r²SCAN predicts that DyHg₃ (P6₃/mmc) has a bulk modulus of 71 GPa.
r2SCAN+rVV10 gives CuGe₂As₃ (Cc) a bulk modulus of 75 GPa.
r²SCAN gives TaRu₄Zn₃ (P4/mmm) (non-spin-polarized) a bulk modulus of 227 GPa.
r2SCAN+U predicts that MgNi₄O₈ (R3m) has a bulk modulus of 146 GPa.
LDA predicts that Mo₂GaC MAX phase (P6₃/mmc) has a bulk modulus of 219 GPa.
r²SCAN predicts that δ-Ni2Al3 (P-3m1) has a bulk modulus of 146 GPa.
r²SCAN gives LaPd₂Si₂ (I4/mmm) a bulk modulus of 128 GPa.
PBEsol gives NiRh₃ (I4/mmm) a bulk modulus of 271 GPa.